Calculated properties

DFT (r2SCAN) gives Re at the Cu(111)/TaN(0001) coincidence interface with Ta-terminated WC-type TaN (most favorable segregation site, 1 solute per 0.66 nm², supercell with 4:3 surface cells, rotation angle 30°, in-plane strains in TaN of -0.6% and -0.6%) (remark: an idealized interface, with no sites tried inside the TaN) a shortest Re–Cu interatomic distance involving the solute of 2.44 angstrom, a shortest Re–Ta interatomic distance involving the solute of 2.51 angstrom, a Bader charge on the Re solute atom of -0.50 e and a site volume of the Re solute from Voronoi tessellation of 13.2 Å^3.